PET-OMat-S (machine-learned potential) predicts that Co3Pd [Imm2, no. 44] (biaxially strained by -2.4% in the (010) plane) has a strain energy Es of 16.41 meV atom⁻¹ and an avg. in-plane stress (+ = tension) of -9.083 GPa.
DFT (PBEsol) gives La2CrNiO6 [R-3, no. 148] a magnetic moment of 0.40 μB/atom.
DFT (PBE) gives cubic perovskite barium metagermanate an E_f of -2.05 eV/atom.
PW91 gives SrPd2Ge2 [I4/mmm, no. 139] (fixed SrNi2Ge2 cell) a density of states within about 0.2 eV of the Fermi energy of 0.585 states/eV per atom.
DFT (PBE) gives NiPt3Pd2Au2 [Fmm2, no. 42] (biaxially strained by +2.25% in the (010) plane) a density of states within about 0.2 eV of the Fermi energy of 1.432 states/eV per atom, a spin polarisation of the electronic states near the Fermi level of -46.41 %, a maximum local spin moment of 0.862 Bohr magnetons and an avg. in-plane stress (+ = tension) of 5.892 GPa.
DFT (PBEsol) gives SrTiN2 [P4/nmm, no. 129] (at 15 GPa) (remark: without LO-TO splitting) a maximum zone-center phonon frequency (no LO-TO splitting) of 878 cm⁻¹.
r²SCAN+SOC gives a two-dimensional (2D) nanosheet of tungsten(IV) telluride an average in-plane Young's modulus of the sheet of 90.67 N/m.
DFT (PBE) gives AlCu [R-3m, no. 166] (ε_biax = +1% in the (10-10) plane, all other strains zero) (remark: doubtful) a Fermi-surface average of vF of 7.670 10⁵ m/s.